Simulation summary

Compound; Symmetry; Theory; Remark; Mixing energy relative to CaAgAs and CaAgP in the P6̄2m structure [meV atom⁻¹]
Ca₃Ag₃As₂P; P6̄2m; GGA-PBE; doubtful: it includes the strain energy of another functional's geometry; 5.426